Calculations on a substitutional Li impurity at the Si site (Li_Si) in zincblende Ge0.5Si0.5 (F-43m) with r2SCAN yield a distance from the Li atom to its nearest neighbour, Ge (charge 0) of 2.43 Å, a displacement of the Li atom from the lattice site (charge 0) of 0.40 Å, a distance from the Li atom to its nearest neighbour, Ge (charge -2) of 2.32 Å and a displacement of the Li atom from the lattice site (charge -2) of 0.26 Å.